Task: estimate the r2SCAN shifted to the HSE06 gap result for Y4MgS7 [Cm].
Answer: calculated onset above band gap 0.99 eV, onset of direct absorption at 10 per μm 3.67 eV, direct absorption at 589 nm 0.00 per μm and efficiency of an ideal solar cell 0.5 μm thick by direct absorption 6.7 %

Task: estimate the r2SCAN+rVV10 shifted to the HSE06 gap result for Y2SnTe4 [C2/m].
Answer: calculated onset above band gap 0.59 eV, onset of direct absorption at 10 per μm 2.02 eV, direct absorption at 589 nm 19 per μm and efficiency of an ideal solar cell 0.5 μm thick by direct absorption 15.9 %

Q: What does r2SCAN+rVV10 shifted to the HSE06 gap give for Tl3PmBi2S6 [#12] (remark: 4f levels left out)?
A: The calculated onset above band gap is 0.57 eV, the onset of direct absorption at 10 per μm is 2.49 eV, the direct absorption at 589 nm is 0.82 per μm and the efficiency of an ideal solar cell 0.5 μm thick by direct absorption is 14.6 %.

Task: estimate the r2SCAN+U shifted to the HSE06 gap result for alluaudite NaMnFe2(PO4)3.
Answer: calculated onset above band gap 0.15 eV, onset of direct absorption at 10 per μm 2.88 eV, direct absorption at 589 nm 0.00 per μm and efficiency of an ideal solar cell 0.5 μm thick by direct absorption 6.5 %

Q: What does r2SCAN+rVV10 shifted to the HSE06 gap give for Ga2SbTe4Cl7 [P21/c]?
A: The calculated onset above band gap is 0.02 eV, the onset of direct absorption at 10 per μm is 1.99 eV, the direct absorption at 589 nm is 6.1 per μm and the efficiency of an ideal solar cell 0.5 μm thick by direct absorption is 24.3 %.

Task: estimate the r2SCAN shifted to the HSE06 gap result for KCoCrSe3 [#11].
Answer: calculated onset above band gap 0.41 eV, onset of direct absorption at 10 per μm 2.22 eV and efficiency of an ideal solar cell 0.5 μm thick by direct absorption 18.6 %

Task: estimate the r2SCAN shifted to the HSE06 gap result for Ba2EuB6O12 [#148].
Answer: calculated onset above band gap 0.90 eV, onset of direct absorption at 10 per μm 8.95 eV, direct absorption at 589 nm 0.00 per μm and efficiency of an ideal solar cell 0.5 μm thick by direct absorption 6.4 %

Task: estimate the r2SCAN shifted to the HSE06 gap result for silver chromium disulfide [#194].
Answer: calculated onset above band gap 0.55 eV, onset of direct absorption at 10 per μm 2.76 eV, direct absorption at 589 nm 0.00 per μm and efficiency of an ideal solar cell 0.5 μm thick by direct absorption 8.9 %

Q: What does r2SCAN shifted to the HSE06 gap give for Li8Bi2Po [Immm]?
A: The calculated onset above band gap is 0.39 eV, the onset of direct absorption at 10 per μm is 2.46 eV, the direct absorption at 589 nm is 4.4 per μm and the efficiency of an ideal solar cell 0.5 μm thick by direct absorption is 22.8 %.

Q: What does r2SCAN+U shifted to the HSE06 gap give for Nb3Mo(PO4)6 [#146]?
A: The calculated onset above band gap is 0.04 eV, the onset of direct absorption at 10 per μm is 3.73 eV, the direct absorption at 589 nm is 5.4 per μm and the efficiency of an ideal solar cell 0.5 μm thick by direct absorption is 18.4 %.

Task: estimate the r2SCAN shifted to the HSE06 gap result for Na3PuS4 [#13].
Answer: calculated onset above band gap 0.19 eV, onset of direct absorption at 10 per μm 1.25 eV, direct absorption at 589 nm 17 per μm and efficiency of an ideal solar cell 0.5 μm thick by direct absorption 22.8 %

Task: estimate the r2SCAN+rVV10 shifted to the HSE06 gap result for CsRhTe2 [#166].
Answer: calculated onset above band gap 0.04 eV, onset of direct absorption at 10 per μm 1.61 eV, direct absorption at 589 nm 49 per μm and efficiency of an ideal solar cell 0.5 μm thick by direct absorption 31.5 %

Q: What does r2SCAN+U shifted to the HSE06 gap give for Ba3NiRu2O9 [#194]?
A: The calculated onset above band gap is 0.08 eV, the onset of direct absorption at 10 per μm is 2.87 eV, the direct absorption at 589 nm is 0.00 per μm and the efficiency of an ideal solar cell 0.5 μm thick by direct absorption is 9.2 %.

Task: estimate the r2SCAN shifted to the HSE06 gap result for BiZnInS4 [#74].
Answer: calculated onset above band gap 1.23 eV, onset of direct absorption at 10 per μm 2.96 eV, direct absorption at 589 nm 0.00 per μm and efficiency of an ideal solar cell 0.5 μm thick by direct absorption 5.9 %

Task: estimate the r2SCAN shifted to the HSE06 gap result for K2Eu(CO3)2 [R-3m].
Answer: calculated onset above band gap 0.45 eV, onset of direct absorption at 10 per μm 3.91 eV, direct absorption at 589 nm 0.00 per μm and efficiency of an ideal solar cell 0.5 μm thick by direct absorption 6.2 %

Task: estimate the r2SCAN+rVV10 shifted to the HSE06 gap result for β-platinum diiodide.
Answer: calculated onset above band gap 0.06 eV, onset of direct absorption at 10 per μm 2.24 eV, direct absorption at 589 nm 1.9 per μm and efficiency of an ideal solar cell 0.5 μm thick by direct absorption 20.9 %

Task: estimate the r2SCAN shifted to the HSE06 gap result for CsBeMnS3 [#63].
Answer: calculated onset above band gap 1.01 eV, onset of direct absorption at 10 per μm 2.24 eV, direct absorption at 589 nm 0.25 per μm and efficiency of an ideal solar cell 0.5 μm thick by direct absorption 15.5 %

Task: estimate the r2SCAN+rVV10 shifted to the HSE06 gap result for CsKZn2Sb2 [#164].
Answer: calculated onset above band gap 0.04 eV, onset of direct absorption at 10 per μm 1.59 eV and efficiency of an ideal solar cell 0.5 μm thick by direct absorption 31.8 %

Task: estimate the r2SCAN shifted to the HSE06 gap result for Y3(BO3)S3 [#2].
Answer: calculated onset above band gap 0.55 eV, onset of direct absorption at 10 per μm 4.28 eV, direct absorption at 589 nm 0.00 per μm and efficiency of an ideal solar cell 0.5 μm thick by direct absorption 4.6 %

Q: What does r2SCAN shifted to the HSE06 gap give for Sr4IrO6 [#167]?
A: The calculated onset above band gap is 0.03 eV, the onset of direct absorption at 10 per μm is 1.49 eV, the direct absorption at 589 nm is 2.3 per μm and the efficiency of an ideal solar cell 0.5 μm thick by direct absorption is 21.3 %.

Task: estimate the r2SCAN shifted to the HSE06 gap result for Ba2AgCuS2F2 [P-4m2].
Answer: calculated onset above band gap 0.05 eV, onset of direct absorption at 10 per μm 3.82 eV, direct absorption at 589 nm 0.00 per μm and efficiency of an ideal solar cell 0.5 μm thick by direct absorption 7.3 %

Q: What does r2SCAN shifted to the HSE06 gap give for Sr2BiAlO6 [I4/m]?
A: The calculated onset above band gap is 0.57 eV, the onset of direct absorption at 10 per μm is 3.15 eV, the direct absorption at 589 nm is 0.00 per μm and the efficiency of an ideal solar cell 0.5 μm thick by direct absorption is 5.0 %.

Task: estimate the r2SCAN+rVV10 shifted to the HSE06 gap result for AgScSnTe3 [#11].
Answer: calculated onset above band gap 0.57 eV, onset of direct absorption at 10 per μm 1.83 eV, direct absorption at 589 nm 41 per μm and efficiency of an ideal solar cell 0.5 μm thick by direct absorption 19.3 %

Task: estimate the r2SCAN+rVV10 shifted to the HSE06 gap result for CsDyCdTe3 [#63] (remark: 4f levels left out).
Answer: calculated onset above band gap 0.15 eV, onset of direct absorption at 10 per μm 2.94 eV, direct absorption at 589 nm 0.00 per μm and efficiency of an ideal solar cell 0.5 μm thick by direct absorption 13.9 %